Simulation summary

compound; system; functional; remark; result
TiO2(001) (anatase, hydroxylated, terminal OH at 4.7 nm⁻²); "surface Ti atom (bonded to 6 O; 1.5 Å below the adsorbate-free surface's top heavy atom; one of 2 alike) beside intact adsorbed HfBr4, coverage 0.78 × 10¹⁴ cm⁻²"; r²SCAN on r²SCAN+rVV10 geometries; "the real surface's full reconstruction is left out; less sure, as electrons probably drifted into a level that the hole pulls down"; net Bader charge of the core-ionized titanium atom, core-hole charge included 2.13 e
an extra Ti atom in organosilicate glass (SiCOH) with two methyl groups to three Si; charge +1, mean over cells' lowest sites; r2SCAN; the glass is a bond-switching model; "Bader effective charge of Ti, positive for electron loss 1.80 e; net magnetic moment (spin) 1 μB"